Calculated properties

V(Se) in ZnTmCsSe3 (space group Cmcm, orthorhombic) (8f (0, 0.38, 0.56)) was studied in DD-RSH-CAM (remark: further charges may be stable; 4f levels left out), where its (+2/+1) defect level above the top of the valence band equals 1.65 eV, its (+2/+1) defect level below the bottom of the conduction band equals 2.01 eV, its (+1/0) defect level above the top of the valence band equals 1.82 eV and its (+1/0) defect level below the bottom of the conduction band equals 1.84 eV.
Within HSE06, V(Sn) in kesterite CZTSe (space group I-4, tetragonal) (remark: further charges may be stable) is found to have a (+2/+1) defect level above the top of the valence band of 0.18 eV, a (+2/+1) defect level below the bottom of the conduction band of 0.81 eV, a (+1/0) defect level above the top of the valence band of 0.58 eV, a (+1/0) defect level below the bottom of the conduction band of 0.41 eV, a (0/−2) defect level above the top of the valence band of 0.67 eV and a (0/−2) defect level below the bottom of the conduction band of 0.32 eV.
Within HSE06, O(Te) in yttrium oxytelluride (space group I4/mmm, tetragonal) is found to have a (+2/0) defect level above the top of the valence band of 0.29 eV and a (+2/0) defect level below the bottom of the conduction band of 1.36 eV.
Within r²SCAN with HSE06 band edges, V(O) in thulium titanate (space group Fd-3m, cubic) (48f (0.42, 0.12, 0.12)) (remark: further charges may be stable; 4f levels left out) is found to have a (+2/0) defect level above the top of the valence band of 3.57 eV and a (+2/0) defect level below the bottom of the conduction band of 0.84 eV.